[LAK on r²SCAN geometries] reduced-density amorphous InGaZnO4 (ρ = 4.75 g cm⁻³), O atom (bonded to 1 In, 1 Ga and 1 Zn; to 1 Ga and 2 Zn without the defect; 2.65 Å from the defect) at an O vacancy (charge 0; the missing O was bonded to 2 In and 1 Ga; nearest metals In at 1.5 Å, Ga at 1.9 Å, Zn at 3.0 Å, In at 3.1 Å and Ga at 3.4 Å) (remark: such values missed their lab check; a learned potential made the glass; includes a lasting rearrangement of the glass): ¹⁷O C_Q = 4.77 MHz